Calculated properties

formula; symmetry; functional; remark; result
Li₆RuN₄ (lithium ruthenium nitride); P4₂/nmc, tetragonal; r²SCAN; -; "basal-plane hole effective mass 2.8 m0; hole mass parallel to the c-axis 9.6 m0"
Nb-Mo compound NbMo₆; R3̄m, rhombohedral; r²SCAN; metallic, and in good metals electrons carry most of the heat; "ratio of bulk to shear moduli (K/G) 2.22; speed of longitudinal sound waves 6.44 km s⁻¹; transverse acoustic velocity 3.42 km s⁻¹; vm 3.82 km s⁻¹; Debye temperature (ΘD) 452 K; minimal lattice thermal conductivity (k_min) 1.2 W/m·K"
Na2S2O6·2H2O; Pnma; r2SCAN + spin-orbit coupling; -; "spin splitting ΔEVB 0.00 meV; valence-band spin-splitting coefficient α 0.00 eV Å; magnitude of the conduction-band spin splitting 0.00 meV; spin-splitting coefficient αCB 0.00 eV Å"
Pd-Au-Al compound PdAu₈Al₆; R3̄, rhombohedral; r²SCAN; -; ρ × λ (worst axis) 14.9 ×10⁻¹⁶ Ω m²
Y-Rh-Ag compound Y₄RhAg₃; P4/mmm, tetragonal; r²SCAN; -; "stiffness matrix element C11 120 GPa; stiffness matrix element C12 61.3 GPa; stiffness matrix element C13 63.1 GPa; stiffness matrix element C33 110 GPa; stiffness matrix element C44 29.6 GPa; stiffness matrix element C66 31.7 GPa"
orthorhombic perovskite TmFeO₃; -; r2SCAN+U; -; average electron effective mass 3.80 m0
SrTiGeO₅; P2₁/c, monoclinic; r²SCAN; -; stiffness matrix element C46 25.6 GPa
LiGd₂OsO₆ (lithium gadolinium osmium oxide); P2₁/c, monoclinic; r²SCAN; -; Curie-Weiss temperature θCW -58 K
C10H12F6FeN4O6S2; P-1; r2SCAN+rVV10; -; mean Bader basin volume V_Bader of F 15.1 Å3
Cs₂Nb₃O₅F₇; C2/c, monoclinic; r²SCAN; -; "principal EFG component Vzz at the Cs site 6.56 ×10²¹ V/m²; (Vxx − Vyy)/Vzz at the Cs site 0.72; Cs NQCC (absolute value) 0.544 MHz; max. NQR freq. (Cs) 0.110 MHz"
BiSc4TeSe2; P2/m; r²SCAN; -; "interband imaginary permittivity ε″ at 3 eV 9.2; interband imaginary permittivity ε″ at 5 eV 8.1"
Y-Ni-In compound YNi₂In₅; Immm, orthorhombic; r²SCAN; -; "absorption cross section per unit volume of a small sphere in water from 400 to 700 nm 12 μm²/μm³; absorption cross section per unit volume of a small sphere in water from 700 to 1350 nm 4.6 μm²/μm³"